Computed values

Within RPBE//rev-vdW-DF2, scission of surface-bound C<sub>2</sub>H<sub>5</sub> into surface-bound CH<sub>3</sub> and CH<sub>2</sub> on the Al/Ni termination of NiAl(110) is found to have an E<sub>TS</sub> − E<sub>IS</sub>, with the adsorbed reactant as initial state of 1.62 eV. Within transition-state theory on rev-vdW-DF2//r²SCAN+rVV10, the reaction [C4H9O3P]H* + MoOCl4 → [C4H9O3P]MoOCl3* + HCl at a full inhibitor layer of butylphosphonic acid (bound by BuPO3H2 → PC4H10O3* + ½ H2; 5.9 per nm²), less one molecule per cell, on clean Mo(110) (1.54 nm² cell, gas at 10 Pa) (remark: not checked against measurements; each molecule is taken to wait as the bound ion; from a constrained structure, not a true saddle; its electronic state is in doubt; the adsorbed precursor is ionized, so this holds only at about one per cell; the final products' energy is unknown; the reference layer relaxed to a lower form; with estimated vibrations) is found to have a log10(r<sub>net</sub> / s⁻¹) per site at 250 °C, competing reactions neglected of -21.0, a log10(r<sub>net</sub> / s⁻¹) per site at 400 °C, competing reactions neglected of -13.6 and a log10(r<sub>net</sub> / s⁻¹) per site at 550 °C, competing reactions neglected of -9.2. The reaction [C6H5N]H* + Ru(EtCp)2 → [C6H5N]Ru(EtCp)* + EtCpH (Ru(EtCp)2 = bis(ethylcyclopentadienyl)ruthenium) at a full inhibitor layer of aniline (bound by aniline + OH* → C6H6N* + H2O; 4.2 per nm²), less one molecule per cell, on amorphous HfO<sub>2</sub> with 6.7 OH/nm² (1.19 nm² cell, gas at 10 Pa) was studied in transition-state theory on ωB97M-V//r²SCAN+rVV10 (remark: not checked against measurements; one patch of a glass that a learned potential made; with estimated vibrations), where its log10 of the rate constant from the adsorbed state in s⁻¹ at 250 °C equals -17.5. Within rev-vdW-DF2, the band of the torsion of CH3 bonded to N (mixed with the rock of CH3 bonded to N; one mode per cell) at the reacting site before the step O-H* + O-Hf(C5H5)(NMe2)2* → (O)2Hf(C5H5)(NMe2)* + HNMe2 (earlier: HfCp(NMe2)3 binds at O-H and loses NMe2 as HNMe2) on amorphous SiO<sub>2</sub> with 4.1 OH/nm² (1.5 nm² cell) (remark: not checked against measurements; one small patch, and a learned potential made the glass) is found to have a surface-normal component of the infrared intensity per cell of 0.8 km/mol. an extra Cu atom in amorphous HfSiO4 (charge +1, Fermi level at mid-gap, mean over cells' lowest sites) was studied in r2SCAN (remark: not checked against measurements; a learned potential made the glass), where its solution energy relative to bulk Cu equals 0.66 eV and its solution energy relative to a free copper atom equals -3.24 eV. A substitutional Mo impurity at the Y site in YAl<sub>3</sub>N<sub>4</sub> [#8] (an ordered alloy) was studied in r2SCAN, where its Bader charge on Mo for defect charge state q = +3 equals 2.25 e, its Bader charge on Mo for defect charge state q = +2 equals 2.01 e and its Bader charge on Mo for defect charge state q = +1 equals 1.75 e. A Zn atom (bonded to 4 O; 3.04 Å from the defect) at an O vacancy (charge +2; the missing O was bonded to 1 Ga and 2 Zn; nearest metals Ga at 2.0 Å, Ga at 3.0 Å, Zn at 3.0 Å, Zn at 3.0 Å and Ga at 3.1 Å) in non-crystalline InGaZnO<sub>4</sub> formed by cooling at 270 kelvin per picosecond was studied in r2SCAN (remark: not checked against measurements; a learned potential made the glass; includes a lasting rearrangement of the glass; without the cell's charged background, about 0.2 eV higher per unit of positive charge; with the core hole its sign may differ), where its initial-state Zn 1s core-level binding energy shift relative to the Zn average in the defect-free film equals 0.12 eV and its initial-state ΔBE(Zn 1s) vs. the same atom without the defect equals 0.32 eV. SrHg<sub>2</sub>Sn<sub>2</sub> [#12] (r2SCAN structure, axes b < c < a) was studied in PBEsol, where its ⟨v<sub>F</sub>⟩ equals 6.52 ×10⁵ m/s. Within HSE06-D3(BJ) on r²SCAN+rVV10 geometries, one molecule of CH<sub>4</sub> on a suspended single-layer h-BN nanosheet with a V<sub>6</sub> pore (one hexagon removed) whose 6 edge atoms are each decorated with one H (in its physisorption well on the way in) is found to have a theoretical band gap at Γ for a periodic sheet of 72 atoms of 5.67 eV. SiCl<sub>4</sub>* → SiCl<sub>3</sub>* + Cl* on the Si-terminated NbSi<sub>2</sub>(10-12) surface was studied in optB88-vdW//rev-vdW-DF2 (remark: not checked against measurements), where its reaction energy with each species adsorbed separately equals -1.06 eV. Within transition-state theory on r²SCAN+rVV10, the reaction SiH2Cl2(g) → SiHCl2* + H* (dissociative adsorption) at the two atoms of one dimer (bare Si and bare Si) on clean Si(001)-2×1, with one Sb atom just under the site (2.36 nm² cell) (remark: this method missed its lab check on barriers) is found to have a log10 k (s⁻¹) for barrier crossing from the adsorbed state, 800 °C of 11.0 and a log10 k (s⁻¹) for barrier crossing from the adsorbed state, 1000 °C of 11.2. Within r2SCAN, a Ga atom (bonded to 4 O; 3.66 Å from the defect) at an O vacancy holding two H (charge 0; as two H on metals; the missing O was bonded to 3 Ga; nearest metals Ga at 1.7 Å, Ga at 1.9 Å, Ga at 2.1 Å, Ga at 2.9 Å and Ga at 3.2 Å) in glassy Ga<sub>2</sub>O<sub>3</sub> (remark: such values missed their lab check; a learned potential made the glass) is found to have a ⁷¹Ga C_Q of 2.4 MHz and an EFG tensor asymmetry of 0.66.